DFT results

crystal, space group, system, method, remark, result
alpha-quartz SiO2, P3221, "C on O's site next to Ge on Si's site, charge -1, C1 symmetry, local vibrational mode: the only one, an asymmetric Si-C-Ge stretch, in a phonon gap", PBEsol at r2SCAN's lattice, "its lab check passed, but had no case like this", harmonic vibrational frequency 988 1/cm
single Cr adatom on suspended graphene with a six-atom vacancy formed by removing one hexagonal ring, -, -, r2SCAN+rVV10, this method missed its lab check, "E_bind at the most favourable binding site, free-atom reference, positive when bound 6.00 eV; lowest-energy-site energy with respect to bulk chromium -2.25 eV; energy at the most stable site relative to an adatom on the pristine sheet -5.58 eV"
pristine NiAl(110), -, "N atom (bonded to 2 C and Si, and to Al of the surface; one of 2 alike) of intact adsorbed SiMe2(NMe2)2, coverage 1.08 × 10¹⁴ cm⁻²", RPBE ΔSCF on r2SCAN+rVV10 geometries, not checked against measurements; the hole is probably overscreened in this small cell, N 1s core-electron binding energy shift (ΔCEBE) from N attached to 2 C and one Si in an isolated SiMe2(NMe2)2 molecule after adding the work function of the surface without adsorbate 0.87 eV
Si (elemental silicon), -, "C–Ge defect pair (C_i–Ge_Si), charge -1, spin 1/2, about Cs symmetry, nucleus: Si with 4 Si at 2.37 to 2.44 Å, 3.37 Å from the atom with the most spin", PBEsol on HSE06 geometries, the isotropic part lacks core polarization, isotropic HFCC of ²⁹Si -46.4 MHz; silicon-29 dipolar hyperfine coupling constant (A∥ − A_iso)/2 1.05 MHz
pair of neutral Ni and Hf atoms in vacuum, -, lowest-energy electronic solution found, scalar-relativistic r2SCAN, -, highest occupied molecular orbital energy at a separation of 0.3 Å -4.53 eV; highest occupied molecular orbital energy at a separation of 0.35 Å -6.15 eV; highest occupied molecular orbital energy at a separation of 0.4 Å -6.39 eV; highest occupied molecular orbital energy at a separation of 0.45 Å -5.73 eV; highest occupied molecular orbital energy at a separation of 0.5 Å -4.96 eV; highest occupied molecular orbital energy at a separation of 0.6 Å -4.12 eV
bare (0001) face of ruthenium, -, "reaction Ru(tmm)(CO)3 → Ru(tmm)(CO)2* + CO* (Ru(tmm)(CO)3 = tricarbonyl(trimethylenemethane)ruthenium) at a full inhibitor layer of butanal (bound by butanal → C4H7O* + ½ H2; 3.8 per nm²), surface cell area 1.57 nm², p = 10 Pa", transition-state theory on rev-vdW-DF2//r2SCAN+rVV10, "not checked against measurements; from a constrained structure, not a true saddle; the inhibitors move aside, over an unknown barrier; the top may be a constrained point on the way into the layer; with estimated vibrations", "log10 of the net turnover frequency in s⁻¹ at 150 °C, neglecting competing reactions -20.0; log10 of the net turnover frequency in s⁻¹ at 250 °C, neglecting competing reactions -16.4; log10 of the net turnover frequency in s⁻¹ at 350 °C, neglecting competing reactions -14.0"
Al2Ti, Cmmm, "Ti vacancy, in the setting with a < b", PBEsol + dilute-defect thermodynamics, the same calculation in r2SCAN missed its lab check on diffusion in compounds, "Arrhenius formation energy at 300 °C at exact stoichiometry 1.42 eV; effective defect formation energy E_f,eff from the local Arrhenius slope of concentration at 300 °C, off-stoichiometric with 0.2 at.% excess Al 0.68 eV; effective defect formation energy E_f,eff from the local Arrhenius slope of concentration at 300 °C, off-stoichiometric with 0.2 at.% excess Ti 2.17 eV"
a-InGaZnO4 (cooling rate 3 K/ps), -, "O atom (bonded to 2 Ga and 1 Zn; 3.17 Å from the defect) at an O vacancy (charge 0; the missing O was bonded to 1 In, 1 Ga and 2 Zn; nearest metals Ga at 1.7 Å, Zn at 1.7 Å, In at 2.6 Å, Zn at 2.8 Å and Ga at 3.7 Å)", HSE06 on r2SCAN geometries, such values missed their lab check; a learned potential made the glass, nuclear quadrupole coupling constant C_Q of ¹⁷O 4.99 MHz
4H-carborundum, -, "Ir atom occupying a Si lattice site, at the h site of Si, total magnetic moment 0 μ_B for q = +1 and 1 μ_B for q = 0", DFT (r2SCAN), "such barriers missed their lab check, and real ones can be far lower", "non-radiative electron-capture barrier by Marcus theory, starting from charge state +1 0.70 eV; hole capture barrier E_b (classical, CCD, initial charge state q = 0) 1.44 eV; Marcus activation energy for hole capture by the defect in charge state 0 1.24 eV"
clean (001)-oriented monoclinic ZrO2 surface, -, surface O atom (bonded to 2 Zr; 0.2 Å below the surface's top heavy atom; one of 8 alike), HSE06 ΔSCF on r2SCAN+rVV10 geometries, "its lab check passed, but had no case like this; the surface is metastable, as it has a lower form", "O 1s binding energy (referenced to the vacuum level, calibrated to one measured line) 534.85 eV; O 1s core-level shift with respect to the substrate line -0.83 eV"
the reaction W(CH3NCH2)* → W* + CH3NCH2* on Si-terminated tetragonal WSi2(112), -, -, harmonic transition-state theory on rev-vdW-DF2, this method missed its lab check on barriers; the surface itself rearranges; an earlier saddle may be higher, log10 of the backward rate constant in site⁻¹ s⁻¹ at 300 °C and unit coverages 9.4
the gas-phase reaction InEt3 + HF → InEt2F + C2H6, -, -, ωB97M-V//PBE0-D3(BJ), not checked against measurements, reaction enthalpy at 298 K -125.0 kJ/mol; reaction free energy at 298 K and 1 bar -127 kJ/mol; reaction free energy at 500 K and 1 bar -129 kJ/mol; reaction free energy at 700 K and 1 bar -131 kJ/mol
a vacancy of O at the 180° domain wall on (100) in polar orthorhombic (Pca21) HfO2, -, "with the tetragonal pattern reversed and the polar layers in register, charge +2, defect at (0.25, 0.75, 0.25) of the non-polar parent's cell, 3-fold O site, one defect per 51 Å² of wall, wall moving with oxygen crossing the cation plane", PBEsol on r2SCAN+rVV10 geometries, not checked against measurements, pristine-wall migration barrier for the same area of wall 0.103 eV
gas-phase ligand-exchange reaction HfF4 + AlCl3 → HfClF3 + AlCl2F, -, -, ωB97X-D3(BJ), -, "ΔS_r(T = 298 K, P = 1 bar) 20.1 J/(mol K); ZPE contribution to the enthalpy of reaction 0.5 kJ/mol"
reaction Ru(Me-amd)2(CO)2(g) + 6 Al(CH3)3(g) → RuAl6(s) + 2 CH3CHNCH3(g) + CH2NH(g) + HCN(g) + 2 CO(g) + 18 CH3(g), -, "Me-amd: N,N'-dimethylacetamidinate", ωB97M(2) with measured sublimation enthalpies and rev-vdW-DF2's formation energy of the solid, the same calculation in ωB97M-V missed its lab check, heat of reaction at 298 K (ΔH) 33.34 eV
wurtzite-structure AlN with 16.7% of its cation sites occupied by Y, -, "(0001)-oriented film at -2% biaxial strain, single Al40Y8N48 special quasirandom structure", DFT (LDA), not checked against measurements, unit-cell parameter a 3.142 angstrom; cell parameter c 5.118 angstrom